[DFT (PBEsol)] LaAuAl (space group No. 44): bulk modulus = 78 GPa
[DFT-LDA] ordered Mg0.4Zn0.6Te (space group No. 119), neutral vacancy on the Zn sublattice (VZn) (site 1 of 2), relative to the pure elements, supercell of 30 atoms (remark: doubtful: it includes the strain energy of another functional's geometry): E_f = 2.8 eV